Computed values

EAM (force field) predicts that Mo3Ti4 (Cm) has a volume per atom of 17 A^3/atom.
DFT-LDA gives FeRh4AuGa2 (P4/mmm) (+1.5% biaxial strain in the (001) plane) a volume per atom of 14 A^3/atom.
HSE06 hybrid DFT predicts that AgBr7Rb2 (I4/mmm) has a volume per atom of 37 A^3/atom.
PET-OMat-S (machine-learned potential) predicts that MnRbS2 (I-4m2) (remark: not the ground state) has a volume per atom of 25 A^3/atom.